DFT results

Q: What does PBEsol give for Sr₂InGa₃O₈ (R3̄m)?
A: The conduction-band effective mass is 0.28 m_0.

Task: estimate the LAK result for Na₂AgCl₃ (I4/mmm).
Answer: calculated smallest valence-to-conduction band gap at the same k-point 4.156 eV

Q: What does HSEsol give for a (001) film of RaCrS2 (about 9 Å thick (on the ordered crystal's own axes))?
A: The magnetization M is 1.00 μ_B/atom.

Q: What does PBEsol give for Cu₉Al₄ (P4̄3m)?
A: The mean density of states in a window of roughly ±0.4 eV centred on EF is 0.185 states/eV per atom.

Task: estimate the PBEsol result for the (110) surface of Ti3Nb2Ru5 (P2/m) (5.6 Å film).
Answer: surface energy per unit area 2.88 J/m²

Q: What does PBEsol+DMFT give for V₄Fe₅Ga(101) (P4/mmm) (8.4 Å thick film)?
A: The maximum dynamically screened moment of a d shell in the paramagnetic state is 2.268 μ_B and the maximum equal-time d-shell moment is 2.620 μ_B.

Q: What does rev-vdW-DF2 give for an I_Te center (site 1 of 3) in HfTe₃ (hafnium tritelluride) (P2₁/m) (1/24 substitution)?
A: The mean density of states in a window of roughly ±0.4 eV centred on EF is 0.304 states/eV per atom.

Task: estimate the LDA result for a neutral Vac_Fr center in Fr₂NaTlF₆ (Fm3̄m) (40-atom host supercell) (remark: doubtful: the cell's symmetry or starting geometry may have kept it from a lower structure).
Answer: largest atomic spin magnetic moment 0.035 μ_B